Simulation summary

PBEsol run on low-cristobalite SiO2(101) (single-silanol coverage: 4.9 nm⁻²), band of the scissor of SiH2 bonded to I and O (one mode per cell) at the reacting site before the step O-SiH2I* + H2O → O-SiH2(OH)* + HI (earlier: SiH2I2 binds at O-H and loses I as HI), simulation cell of 1.6 nm² (remark: not checked against measurements) finished: infrared intensity (per cell, field normal to the surface) = 1.5 km/mol
rev-vdW-DF2 run on Si(110) with adsorbed H covering the rest of the surface, band of the umbrella of GeH3 bonded to Si (one mode per cell) at the reacting site before the step GeH3* → GeH* + H2(g) (at two bonded surface atoms (Si-GeH3 and Si-H)), simulation cell of 1.3 nm² (remark: not checked against measurements) finished: infrared intensity (per cell, field normal to the surface) = 76 km/mol